DFT results

* Cu3Tl2SeS (space group R3m): DFT-PBEsol crystallographic density D_x 8.568 g/cm3, ⟨d_NN⟩ 2.413 Å, a-axis lattice constant 5.750 Å, unit-cell parameter c 14.43 Å, average distance from the Cu site to its 2 nearest neighbors 2.259 Å
* CaMnO₂ (space group P4/mmm): DFT-r2SCAN (remark: not the ground state) crystallographic density D_x 4.342 g/cm3, ⟨d_NN⟩ 2.086 Å, a-axis lattice constant 3.880 Å, unit-cell parameter c 3.227 Å, average distance from the Mn site to its 4 nearest neighbors 1.940 Å